Calculated properties

ωB97X-D3(BJ) gives gaseous Se(tBu)Cl⁻ (doublet, anion of: (tert-butyl)chloroselenium) a Hirshfeld charge on the Se atom of -0.17 e, a Hirshfeld charge on the tert-butyl ligand of -0.26 e, a Hirshfeld charge on the Cl atom of -0.57 e, a Hirshfeld spin population on the Se atom of 0.68, a Hirshfeld spin population on the tert-butyl ligand of 0.06 and a Hirshfeld spin population on the Cl atom of 0.26.
ωB97X-D3(BJ) gives gaseous SeCl(OMe) (name: chloro(methoxo)selenium) a Hirshfeld charge on the Se atom of 0.20 e, a Hirshfeld charge on the Cl atom of -0.12 e and a Hirshfeld charge on the methoxo ligand of -0.09 e.
ωB97X-D3(BJ) predicts that gaseous SeO2Cl (name: chlorodioxoselenium) has a Hirshfeld charge on the Se atom of 0.61 e, a Hirshfeld charge on each O atom of -0.28 e, a Hirshfeld charge on the Cl atom of -0.05 e, a Hirshfeld spin population on the Se atom of 0.27, a Hirshfeld spin population on each O atom of 0.29 and a Hirshfeld spin population on the Cl atom of 0.16.
ωB97X-D3(BJ) predicts that gaseous Se(vinyl)2 (name: divinylselenium) has a Hirshfeld charge on the Se atom of 0.08 e, a least positive Hirshfeld charge on one vinyl ligand of -0.05 e and a most positive Hirshfeld charge on one vinyl ligand of -0.03 e.
ωB97X-D3(BJ) gives gaseous SeS2 (name: selenium disulfide) a Hirshfeld charge on the Se atom of 0.25 e and a Hirshfeld charge on each S atom of -0.13 e.
ωB97X-D3(BJ) gives gaseous Se(NMe2) (name: (dimethylamido)selenium) a Hirshfeld charge on the Se atom of -0.07 e, a Hirshfeld charge on the dimethylamido ligand of 0.07 e, a Hirshfeld spin population on the Se atom of 0.64 and a Hirshfeld spin population on the dimethylamido ligand of 0.36.
ωB97X-D3(BJ) predicts that gaseous SeH(OEt)⁺ (doublet, cation of: ethoxohydridoselenium) (remark: the ion is at best metastable) has a Hirshfeld charge on the Se atom of 0.60 e, a Hirshfeld charge on the lone H on the central Se of 0.12 e, a Hirshfeld charge on the ethoxo ligand of 0.27 e, a Hirshfeld spin population on the Se atom of 0.65, a Hirshfeld spin population on the lone H on the central Se of 0.01 and a Hirshfeld spin population on the ethoxo ligand of 0.34.
ωB97X-D3(BJ) predicts that gaseous Se(NMe2)⁺ (singlet, cation of: (dimethylamido)selenium) has a Hirshfeld charge on the Se atom of 0.46 e and a Hirshfeld charge on the dimethylamido ligand of 0.54 e.
ωB97X-D3(BJ) predicts that gaseous Se(OH)2⁺ (doublet, cation of: dihydroxoselenium) has a Hirshfeld charge on the Se atom of 0.78 e, a least positive Hirshfeld charge on one hydroxo ligand of 0.10 e, a most positive Hirshfeld charge on one hydroxo ligand of 0.12 e, a Hirshfeld spin population on the Se atom of 0.69, a lowest Hirshfeld spin population on one hydroxo ligand of 0.15 and a highest Hirshfeld spin population on one hydroxo ligand of 0.16.
ωB97X-D3(BJ) predicts that gaseous SeO(OH)⁺ (singlet, cation of: hydroxooxoselenium) has a Hirshfeld charge on the Se atom of 0.97 e, a Hirshfeld charge on the lone O on the central Se of -0.12 e and a Hirshfeld charge on the hydroxo ligand of 0.15 e.
ωB97X-D3(BJ) gives gaseous Se(SiH3)⁻ (singlet, anion of: (silyl)selenium) a Hirshfeld charge on the Se atom of -0.68 e and a Hirshfeld charge on the silyl ligand of -0.33 e.
ωB97X-D3(BJ) predicts that gaseous SeBr (name: selenium monobromide) has a Hirshfeld charge on the Se atom of 0.03 e, a Hirshfeld charge on the Br atom of -0.03 e, a Hirshfeld spin population on the Se atom of 0.85 and a Hirshfeld spin population on the Br atom of 0.15.